Computed values

r²SCAN gives Zr3TiO8 (#121) a mean electron effective mass of 2.76 m_e. vdW-DF2 predicts that Rb2NaNbO4 (#121) has a mean electron effective mass of 0.62 m_e. GGA-PBEsol gives Cd2BiPO6 (Cmc21) a mean electron effective mass of 1.00 m_e. r2SCAN+D3(BJ) gives Mg2GeO4 (Fd-3m) (at 7.5 GPa) a mean electron effective mass of 0.36 m_e.